DFT results

With r2SCAN+rVV10, we obtain for the reaction MoO2Cl2 → MoOCl2* + O* on W(110) + (2×1)-O(3-fold hollow) at θ = 1/2 (1.13 nm² periodic slab model) (remark: not checked against measurements; the path was followed in a higher electronic state) a reaction energy to the adsorbed products, relative to the separated reactants of -2.69 eV.

With transition-state theory on r2SCAN+rVV10, we obtain for the reaction O-H* + GaMe3 → O-GaMe2* + CH4 (GaMe3 = trimethylgallium) at a full inhibitor layer of aniline (bound by aniline + OH* → C6H6N* + H2O; 4.2 per nm²) on amorphous HfO₂ with 6.7 OH/nm² (lateral cell area 1.19 nm², under 10 Pa of gas) (remark: not checked against measurements; one patch of a glass that a learned potential made; with estimated vibrations) an Arrhenius parameter E_a for the rate constant from the adsorbed state at 250 °C of 1.20 eV, a log10 of the first-order pre-exponential factor for reaction of the adsorbed species in s⁻¹ at 250 °C of 8.0, a log10 of the forward rate constant from the adsorbed state (s⁻¹) at 250 °C of -3.5, a log10 of the reverse rate constant in s⁻¹ at 250 °C of -9.1, an E_A (Arrhenius) for volatile product desorption at 250 °C of 0.03 eV and a log10(ν_des / s⁻¹) of the gaseous product at 250 °C of 12.6.

Calculations on TiBr4 adsorbed on a full inhibitor layer of butanethiol (bound by BuSH → C4H9S* + ½ H2; 6.1 per nm²), less one molecule per cell, on clean Cu(111) surface (1.48 nm² periodic slab model) with r2SCAN+rVV10 (remark: not checked against measurements) yield a molecular E_ads, negative for exothermic adsorption of -0.86 eV.

With transition-state theory on optB88-vdW//r2SCAN+rVV10, we obtain for the reaction [C2H5S2]* + Ru(tmm)(CO)3 → [C2H5S2]Ru(tmm)(CO)2* + CO (Ru(tmm)(CO)3 = tricarbonyl(trimethylenemethane)ruthenium) at a full inhibitor layer of 1,2-ethanedithiol (bound by ethanedithiol → C2H5S2* + ½ H2; 3.2 per nm²) on bare Ru(0001) (1.57 nm² cell, gas at 10 Pa) (remark: not checked against measurements; from a constrained structure, not a true saddle; the top may be a constrained point on the way into the layer; with estimated vibrations) a log10 of the forward rate constant from the adsorbed state (s⁻¹) at 250 °C of 1.8.

With rev-vdW-DF2//r2SCAN+rVV10, we obtain for the reaction O-[C3H9Si]* + Mo(MeCp)(CO)2(NO) → O-Mo(CO)2(NO)* + [C3H9Si]MeCp (Mo(MeCp)(CO)2(NO) = dicarbonyl(methylcyclopentadienyl)(nitrosyl)molybdenum) at a full inhibitor layer of (dimethylamino)trimethylsilane (bound by SiMe3(NMe2) + H* → SiC3H9* + C2H7N; 2.8 per nm²), less one molecule per cell, on amorphous SiO2 with 4.1 OH per nm² (1.45 nm² cell) (remark: not checked against measurements; a higher saddle may lie on the way; an unconfirmed saddle; one patch of a glass that a learned potential made; the slab has a lower form) a transition-state energy relative to the separated reactants of 3.11 eV and an activation barrier relative to the adsorbed state of 3.77 eV.

Calculations on dicarbonyl(cyclopentadienyl)(ethyl)ruthenium adsorbed on a full inhibitor layer of acetic acid (bound by AcOH → C2H3O2* + ½ H2; 5.6 per nm²), less one molecule per cell, on bare TiN(100) (1.78 nm² cell) with r2SCAN+rVV10 (remark: not checked against measurements) yield a molecular E_ads, negative for exothermic adsorption of -1.24 eV.

With transition-state theory on HSE06-D3(BJ)//r2SCAN+rVV10, we obtain for the reaction O-[C3H9Si]* + MoO2(acac)2 → O-MoO(acac)2(O[C3H9Si])* (MoO2(acac)2 = bis(acetylacetonato)dioxomolybdenum) at a full inhibitor layer of (dimethylamino)trimethylsilane (bound by SiMe3(NMe2) + H* → SiC3H9* + C2H7N; 2.7 per nm²), less one molecule per cell, on amorphous Al₂O₃ with 7.2 OH/nm² (lateral cell area 1.11 nm², under 10 Pa of gas) (remark: not checked against measurements; an unconfirmed saddle; crowded by its periodic images; one patch of a glass that a learned potential made; the slab has a lower form; with estimated vibrations) a log10 of the forward rate constant from the adsorbed state (s⁻¹) at 250 °C of -15.1.

Calculations on the reaction [C7H5O2]* + MoO2Cl2 → Cl* + [C7H5O2]MoO2Cl at a full inhibitor layer of benzoic acid (bound by PhCOOH + NH2* → C7H5O2* + NH3; 4.3 per nm²), less one molecule per cell, on amorphous Si₃N₄ with 4.3×10¹⁴ cm⁻² NH₂ and 4.3×10¹⁴ cm⁻² NH (1.16 nm² periodic slab model) with r2SCAN+rVV10 (remark: an unconfirmed saddle; one patch of a glass that a learned potential made; the slab has a lower form) yield a reacting Mo-O distance at the transition state of 2.05 Å, a reacting Cl-Si distance at the transition state of 2.13 Å, a reacting Mo-Cl distance at the transition state of 4.31 Å and a reacting O-Si distance at the transition state of 3.86 Å.